Computed values

| crystal | system | theory | result | measured |
|---|---|---|---|---|
| B1 rubidium chloride | - | DFT-PBEsol | theoretical energy band gap 4.9 eV | band gap 8.3 eV |
| SSe5Sn2Zr | 2D sheet | DFT-PBE | CBM depth below vacuum 5.5 eV | - |